DFT results

Compound  Symmetry  Case  Functional  Remark  Result
m-HfO2  -  complex of substitutional Sn on the Hf site and the O self-interstitial, charge -1, spin 1/2, about C1 symmetry, nucleus: O with 2 O at 2.04 to 2.31 Å and 3 Hf at 2.10 to 2.34 Å, part of the defect and with the most spin  r²SCAN on HSE06 geometries  this charge is never the stable one; in a test radical the isotropic part was over 25% off the all-electron value  isotropic ¹⁷O hyperfine coupling a -86.5 MHz; axial ¹⁷O hyperfine coupling b (A∥ = a + 2b) -93.7 MHz
monoclinic ZrO2  P21/c  vanadium (V, which isn't a vacancy) on Zr's site, charge -1, spin 1, about C1 symmetry, nucleus: O with 2 Zr at 2.03 to 2.11 Å and 1 V at 2.05 Å, 2.05 Å from the atom with the most spin  PBEsol on HSE06 geometries  -  isotropic ¹⁷O hyperfine coupling a 4.36 MHz; axial ¹⁷O hyperfine coupling b (A∥ = a + 2b) 1.45 MHz; quadrupole coupling eQVzz/h of ¹⁷O -1.99 MHz; net spin on the atom (in its Voronoi cell) 0.030 electrons
α-Al2O3  R-3c  Hf on Al's site next to a vacancy of O, charge -1, spin 1, about C1 symmetry, nucleus: O with 4 Al at 1.85 to 2.08 Å, 3.24 Å from the atom with the most spin  DD-PBE0 on HSE06 geometries  the ground state is unsure  isotropic ¹⁷O hyperfine coupling a -19.5 MHz; axial ¹⁷O hyperfine coupling b (A∥ = a + 2b) -2.89 MHz; quadrupole coupling eQVzz/h of ¹⁷O 2.33 MHz; net spin on the atom (in its Voronoi cell) 0.055 electrons
HfZrO4  No. 7  complex of substitutional Mg on the Hf site and a missing O atom, polar orthorhombic phase, Hf and Zr in alternate (001) planes, charge -1, spin 1/2, on the O site with 2 Hf and 1 Zr at a mean 2.11 Å, about C1 symmetry, nucleus: O with 1 Hf at 2.01 Å, 1 Zr at 2.10 Å and 1 Mg at 2.12 Å, 3.14 Å from the atom with the most spin  DD-PBE0 on HSE06 geometries  -  isotropic ¹⁷O hyperfine coupling a -22.0 MHz; axial ¹⁷O hyperfine coupling b (A∥ = a + 2b) -2.98 MHz; quadrupole coupling eQVzz/h of ¹⁷O 0.85 MHz; net spin on the atom (in its Voronoi cell) 0.041 electrons